Computed values

Cs₃Y₂Br₉ (space group R3̄c), (011̄2) slab, Br termination above Cs, from the bulk band edges
functional: r²SCAN+rVV10
electron affinity: 2.75 eV

BaSrZn₄ (space group Immm), neutral missing Zn atom, μ_Zn at the Zn-rich limit
functional: DFT-r2SCAN
unrelaxed formation energy: 0.81 eV

B (space group Pnnm), B vacancy, site 4g at 0.33 0.98 0, in the growth that favours it most
functional: r²SCAN with HSE06 band edges
formation energy with Fermi level at valence band top (charge +1): 0.32 eV
formation energy with Fermi level at valence band top (charge 0): 1.42 eV
formation energy with Fermi level at valence band top (charge -1): 3.43 eV

rankinite (Ca₃Si₂O₇), (001) slab, O termination above Ca and SiO₂
functional: DFT-r2SCAN
surface energy: 0.96 J/m2

monazite LaPO₄, (001) slab, half a plane of O termination above La, from the bulk band edges
functional: DFT-r2SCAN
electron affinity: 2.29 eV

Ba₄Hf₃O₁₀ (space group I4/mmm), vanadium dopant on a Hf site, Wyckoff position 4e at (0, 0, 0.14)
functional: r²SCAN with HSE06 band edges
emission width at 300 K (electron capture at charge +1): 0.64 eV

sillimanite (Al2SiO5) (space group Pnma), (210) surface, ending in half a plane of AlO over half a plane of O, half a plane of O, half a plane of SiO2, half a plane of Al, half a plane of SiO2, half a plane of O, half a plane of O, AlO, Al, half a plane of AlO and O, from the bulk band edges
functional: DFT-r2SCAN
electron affinity: 2.05 eV

Tb₃CuSiSe₇ (space group P6₃), missing Se atom, growth environment most conducive to this defect, lattice site 6c (0.1, 0.58, 0.74)
functional: r²SCAN with HSE06 band edges
remark: further charges may be stable
formation energy with Fermi level at valence band top (charge +2): -0.06 eV
formation energy with Fermi level at valence band top (charge +1): 1.08 eV
formation energy with Fermi level at valence band top (charge 0): 1.71 eV

La₃AgSiS₇ (space group P6₃), (112̄0) slab, La termination above S, La and 2 S, from the bulk band edges
functional: DFT-HSE06
electron affinity: 1.98 eV

CaGa₄O₇ (space group C2/c), Caᵢ migration, ion charge: 2, path: the easiest
functional: r²SCAN on a learned potential's paths
migration barrier: 0.89 eV

BaMg₆Ag₄ (space group P6̄m2), (112̄0) slab, Mg₂Ag termination above BaMg₂Ag₂
functional: DFT-r2SCAN
outer atoms move out from slab middle (Ag): -0.16 Å

Sc2Mo3O12 (space group Pbcn)
functional: DFT-r2SCAN
energy above hull: 0.0 meV/atom
cohesive energy: 6.14 eV/atom
density: 3.06 g/cm³

C8H8Br2CoN2S2 (space group C2/c), (010) surface, ending in 2 Br over 4 H
functional: r²SCAN+rVV10
filled surface states above valence top: 0.34 eV
tensile surface stress averaged over directions: 0.2 N/m

Ca₄RuO₆ (space group R3̄c), (101̄1) slab, O termination above 2 Ca, from the bulk band edges
functional: DFT-HSE06
electron affinity: 1.43 eV

SnP₂O₃Cl₈ (space group P1̄), (010) slab, Cl termination above Cl, Cl and Cl, from the bulk band edges
functional: DFT-HSE06
electron affinity: 3.53 eV

hexagonal La₂O₃ (space group P3̄m1), complex of an Al dopant on a La site and a N dopant on an O site
functional: DFT-r2SCAN
remark: the host may rearrange around Al_La–N_O(+7); Al_La–N_O(+7) may not be converged; the host may rearrange around N_O(+7); N_O(+7) may not be converged
binding energy (positive if they attract) (Al_La(0) + N_O(+7) → Al_La–N_O(+7)): 1.92 eV

RbCaFe₄As₄ (space group P4/mmm), (101) slab, As termination above As and Fe
functional: DFT-r2SCAN
moment within spheres of topmost atoms (Fe): 2.97 μB

Li₂SnSe₃ (space group Cc), (111̄) slab, 2 Se termination above 2 Li, from the bulk band edges
functional: DFT-HSE06
ionization potential: 6.36 eV

monoclinic HfO₂, complex of a Lu dopant on a Hf site and a Mg dopant on a Hf site
functional: DFT-HSE06
remark: the host may rearrange around Lu_Hf–Mg_Hf(-1)
transition level above valence band (-1/-3): 1.63 eV
transition level below conduction band (-1/-3): 4.06 eV

VO₂ (space group Pca2₁), (110) slab, O termination above V, from the bulk band edges
functional: DFT-HSE06
ionization potential: 6.67 eV

Ba₂Si₃O₈ (space group P2₁/c), (102) slab, Ba termination above O and O, from the bulk band edges
functional: DFT-HSE06
ionization potential: 5.09 eV

Fr₂ZrW₃O₁₂ (space group C2), missing Fr atom, in the growth environment that most promotes this defect
functional: r²SCAN with HSE06 band edges
formation energy with Fermi level at valence band top (charge +2): 0.02 eV
formation energy with Fermi level at valence band top (charge -1): 3.09 eV

RuSi₂ (space group Cmce), (100) slab, Ru termination above 4 Si, from the bulk band edges
functional: DFT-HSE06
ionization potential: 4.42 eV

GaAlP₂ (space group I4̄2d), missing Al atom
functional: r²SCAN with HSE06 band edges
remark: further charges may be stable
zero phonon line (hole capture at charge -2): 1.19 eV
relaxation energy (hole capture at charge -2): 0.17 eV
mean phonon energy (hole capture at charge -2): 26 meV
lower bound on the Huang Rhys factor (hole capture at charge -2): 6.5
classical barrier to nonradiative capture (hole capture at charge -2): 1.51 eV
emission peak if radiative (hole capture at charge -2): 1.02 eV

Be₂Sn₂As₃P (space group C2), neutral missing As atom, Wyckoff position 4c at (0.25, 0.74, 0.7), As-rich limit
functional: DFT-r2SCAN
formation energy: 2.11 eV

SrMn(CO₃)₂ (space group R3̄), (101̄4) slab, O termination above O and SrMnC₂O₂
functional: r²SCAN+U
outer atoms move out from slab middle (O): -0.29 Å

NaMoSbO5 (space group P21/c), (100) surface, ending in O over Na
functional: DFT-r2SCAN
tensile surface stress averaged over directions: -0.3 N/m

spinel ZnIn₂O₄ (space group Fd3̄m), missing O atom
functional: DD-RSH-CAM
remark: further charges may be stable
transition level above valence band (+2/+1): 3.17 eV
transition level below conduction band (+2/+1): 1.00 eV
transition level above valence band (+1/0): 3.51 eV
transition level below conduction band (+1/0): 0.66 eV

chalcopyrite ZnSiSb₂, Fe dopant on a Zn site
functional: r²SCAN+rVV10 with HSE06 band edges
unpaired electrons (charge 0): 4
unpaired electrons (charge -1): 3

HfMnSb₂ (space group P3̄m1), (101̄0) slab, Sb termination above HfMn
functional: DFT-r2SCAN
moment within spheres of topmost atoms (Mn): 4.15 μB

BaRh2 (space group Fd-3m), (110) surface, ending in half a plane of Rh over BaRh
functional: DFT-r2SCAN
surface energy: 1.04 J/m2

LaGaTiO₅ (space group C2/c), (100) slab, O termination above O and LaGaTiO, from the bulk band edges
functional: DFT-r2SCAN
ionization potential: 6.57 eV